First-principles data

HSE06 run on LiPdIrF6 (P-31c) finished: calculated VBM–CBM gap = 2.51 eV
r2SCAN run on ScMg2Al (Cmcm) finished: real part of the dielectric constant at a wavelength of 633 nm = -8.7, imaginary dielectric function ε2(633 nm) = 23
r2SCAN run on UPu5P6 (C2/m) finished: net magnetic moment μ = 2.30 μB/atom
r2SCAN run on FrZnH3 (P21/c) finished: atomic volume = 21.1 Å³ per atom
r2SCAN+rVV10 run on BiPt2Te3 (P-3m1) finished: main component Vzz of the EFG tensor at Bi = 24.0 ×10²¹ V/m², η of the EFG at Bi = 0.00, abs(CQ) for Bi = 245 MHz, highest Bi NQR frequency = 40.8 MHz, main component Vzz of the EFG tensor at Te = -4.65 ×10²¹ V/m², η of the EFG at Te = 0.32
r2SCAN run on MgAl3 (P63/mmc) finished: abs(CQ) for Al = 0.593 MHz, highest Al NQR frequency = 0.177 MHz
r2SCAN+U run on LiCrAs2O7 (C2) finished: calculated minimum direct band gap = 3.26 eV
r2SCAN+rVV10 run on GeSi2As3 (C2/m) finished: hole DOS effective mass = 2.0 m_e, hole effective density of states (Nv) at 300 K = 7.2e+19 per cm³, E(VB) − E(VB−1) = 0.38 eV